Calculated properties

CaIn$_2$Te$_4$ (No. 97), -4.5% biaxial strain in the (001) plane, other dimensions held | revTPSS | theoretical minimum direct band gap: 1.014 eV